Simulation summary

B₁₀C₁₀Cu₄I₅LiN₁₀ in P1, No. 1, gap: HSE06, wavelength: 589, thickness: 500 by r2SCAN+rVV10 -> computed Kane energy E_P of the lowest direct interband transition 2.69 eV
Zn3SnGeTe5 in R3m by r²SCAN -> computed Kane energy E_P of the lowest direct interband transition 2.74 eV
CuO₃Sm in Pnma, No. 62 by r2SCAN+U (remark: 4f levels left out) -> computed Kane energy E_P of the lowest direct interband transition 0.00 eV, computed absorption onset relative to the band gap 0.30 eV, Δn at 589 nm 1.014, refractive index at 589 nm 2.68
Mg₃P₈Te₃ in P2₁/m, No. 11 by r2SCAN+rVV10 -> computed Kane energy E_P of the lowest direct interband transition 1.54 eV